First-principles data

r2SCAN with HSE06 band edges predicts that an Ag-site vacancy in monoclinic ordered AgAlSe1.5S0.5 (C2, monoclinic) (under the most favorable growth conditions for the defect) has a formation energy (charge 0, Fermi level at VBM) of 1.13 eV and a formation energy (charge -1, Fermi level at VBM) of 1.26 eV.
DFT-r2SCAN gives the orthorhombic lead aluminate(120) surface (Ama2, orthorhombic) (terminated by half a layer of O, with O and Al beneath) an average surface energy of the two slab faces of 1.42 J m⁻², an occupied surface-state level above the bulk VBM of 0.95 eV, an energy separation of unfilled surface states below the conduction-band bottom of 0.18 eV and an isotropic part of the mean tensile surface stress of -0.6 N/m.
DFT-r2SCAN predicts that B at the C position neighboring O at the C position in 4H-silicon carbide has a lowest obtained energy ΔE_min at 4.35 Å defect spacing and charge +1, measured from the closest-pair configuration of 0.39 eV and a lowest obtained energy ΔE_min at 4.36 Å defect spacing and charge +1, measured from the closest-pair configuration of 0.39 eV.
DFT-r2SCAN predicts that Ta4GaC3 (P63/mmc) has a DOS(EF) (with SOC) of 0.30 per eV per atom.
DFT-r2SCAN gives the corundum-type titanium(III) oxide(01-12) surface (R-3c, rhombohedral) (O-terminated, with Ti beneath) a surface energy γ of 1.26 J m⁻².
r2SCAN+rVV10 predicts that the (10-1) surface of BaSrTiSe4 (P21/m) (ending in Sr over Se, from the bulk band edges) has an ionization energy of 4.70 eV.
DFT-HSE06 gives Mg at the Zn position neighboring a Zn-site vacancy in monoclinic IGZO (P2/m, monoclinic) (ordered alloy) a metastable (−1/−2) defect level above the top of the valence band of 1.11 eV and a metastable (−1/−2) defect level below the bottom of the conduction band of 1.87 eV.
DFT-r2SCAN gives Pd diffusing interstitially in orthorhombic disilicon dinitride oxide (Cmc21, orthorhombic) (orthorhombic, singly positive, unpaired electrons: 1) a migration barrier along [0 0 1] of 0.32 eV.
r2SCAN+rVV10 with HSE06 band edges gives a Nb-site vacancy in triclinic NbSe2Cl2 (P-1, triclinic) (under the most favorable growth conditions for the defect) (remark: further charges may be stable) an E_form (EF at midgap) of 1.48 eV.
DFT-HSE06 predicts that the (100) surface of ZnBeSe2 (Pna21) (ending in ZnBeSe2 over ZnBeSe2, from the bulk band edges) has an EA of 2.71 eV.
r2SCAN with HSE06 band edges predicts that Be at the B position in monoclinic dicalcium hexaborate (P21/c, monoclinic) (lattice site 4e (0.01, 0.25, 0.99), growth environment where the defect forms most readily) (remark: further charges may be stable) has an E_form (EF at midgap) of -0.29 eV.
r2SCAN+rVV10 with HSE06 band edges predicts that a Cd-on-Te antisite in hexagonal cadmium telluride (under the most favorable growth conditions for the defect) has a formation energy (charge +2, Fermi level at VBM) of 0.47 eV, a formation energy (charge +1, Fermi level at VBM) of 1.32 eV, a formation energy (charge 0, Fermi level at VBM) of 2.19 eV, a formation energy (charge -1, Fermi level at VBM) of 3.64 eV and a formation energy (charge -2, Fermi level at VBM) of 5.57 eV.
r2SCAN with HSE06 band edges predicts that K at the Ba position in paralstonite Ba0.5Ca0.5CO3 (under the most favorable growth conditions for the defect) (remark: further charges may be stable) has a formation energy (charge 0, Fermi level at VBM) of 0.78 eV and a formation energy (charge -1, Fermi level at VBM) of 2.35 eV.
DFT-r2SCAN predicts that the (001) surface of ZrFe2Si2 (I4/mmm) (ending in half a plane of Zr over Si) has a sphere-integrated magnetisation of the outermost iron atoms of 2.44 μ_B.
DFT-HSE06 gives Sc at the Hf position neighboring Y at the Hf position in o-hafnium oxide (Pca21, orthorhombic) a total spin moment for q = -2 of 0 μ_B.
DFT-r2SCAN predicts that the rhombohedral ordered Sr0.5Ca0.5O(21-34) surface (R-3m, rhombohedral) (SrCaO2-terminated, with SrCaO2 beneath) has an occupied surface-state level above the bulk VBM of 0.23 eV, an energy separation of unfilled surface states below the conduction-band bottom of 0.68 eV and a direction-averaged surface stress (tensile positive) of 0.8 N/m.
r2SCAN with HSE06 band edges predicts that a Si-site vacancy in monoclinic Al4SiO8 (C2/m, monoclinic) (under the most favorable growth conditions for the defect) (remark: further charges may be stable) has an E_form (EF at midgap) of 4.34 eV.
r2SCAN+rVV10 predicts that the antiperovskite Sr3PbO(111) surface (O-terminated, with Sr3Pb beneath and, on the other side, Sr3Pb-terminated, with O beneath) has an average surface energy of the two slab faces of 1.15 J m⁻² and an isotropic part of the mean tensile surface stress of -0.3 N/m.
DFT-r2SCAN predicts that a random solid solution of MgW0.1Mo0.9O4 (P2/c, monoclinic) has a mean atomic volume of 10.9 Å³ per atom.
r2SCAN with HSE06 band edges predicts that Ge vacancy in Sr2GeO4 (Fddd) (remark: further charges may be stable) has an unpaired-electron count n_unp at a net charge of +3 of 1, an unpaired-electron count n_unp at a net charge of +2 of 0.00, an unpaired-electron count n_unp at a net charge of +1 of 1, an unpaired-electron count n_unp at a net charge of 0 of 0.00, an unpaired-electron count n_unp at a net charge of -2 of 0.00 and an unpaired-electron count n_unp at a net charge of -3 of 1.
r2SCAN+rVV10 with HSE06 band edges predicts that interstitial Cu in monoclinic Cu2ZrTe3 (C2/m, monoclinic) (under the most favorable growth conditions for the defect) has an E_form (EF at midgap) of 0.70 eV.
DFT-r2SCAN predicts that the orthorhombic aluminum fluoride(110) surface (Cmcm, orthorhombic) (terminated by half a layer of Al2F2, with 4 F beneath) has an outward relaxation of surface Al atoms relative to the slab center of -0.77 Å and an outward relaxation of surface F atoms relative to the slab center of 0.83 Å.
r2SCAN with HSE06 band edges gives Na vacancy in Na2PdO2 (Immm) (in the growth that favours it most) (remark: further charges may be stable) an E_form (EF at midgap) of 0.40 eV.
DFT-HSE06 predicts that the triclinic SrTi4O8(011) surface (P-1, triclinic) (terminated by half a layer of O, with half a layer of O and Ti beneath, from the bulk band edges) has an ionization energy of 5.69 eV.
r2SCAN+rVV10 predicts that a neutral Ba-site vacancy in orthorhombic Ba5Sb4 (Cmce, orthorhombic) (4a site (0, 0, 0), Ba-rich conditions) has an E_f of 3.19 eV.
DFT-r2SCAN gives tetragonal ordered BaZr0.75Ti0.25O3 (P4/mmm, tetragonal) a formation enthalpy of -3.54 eV atom⁻¹.
DFT-HSE06 predicts that the (31-2) surface of SbS2 (C2/m) (ending in S over S, S and SbS, from the bulk band edges) has an EA of 3.74 eV.
DFT-r2SCAN gives a random solid solution of Ti1.5Mn1.5AlC (Pm-3m, cubic) a mean atomic volume of 13.6 Å³ per atom.
DFT-r2SCAN gives the (110) surface of PtSi (P4/nmm) (ending in PtSi over PtSi) an outward relaxation of surface Pt atoms relative to the slab center of 0.03 Å and an outward relaxation of surface Si atoms relative to the slab center of 0.01 Å.
DFT-r2SCAN gives the hexagonal Laves phase ScRu2(0001) surface (Sc-terminated, with 3 Ru beneath) a work function φ of 2.44 eV.
r2SCAN+U predicts that the monoclinic Y2CuFeO6(010) surface (P21/c, monoclinic) (terminated by 2 O, with Y beneath) has a sphere-integrated magnetisation of the outermost copper atoms of 0.14 μ_B and a sphere-integrated magnetisation of the outermost iron atoms of 3.66 μ_B.
DFT-r2SCAN gives the tetragonal Sr4Fe3RuO12(001) surface (P4/mmm, tetragonal) (Sr2O2-terminated, with Fe2O4 beneath and, on the other side, FeRuO4-terminated, with Sr2O2 beneath) an average surface energy of the two slab faces of 1.16 J m⁻² and an isotropic part of the mean tensile surface stress of 2.6 N/m.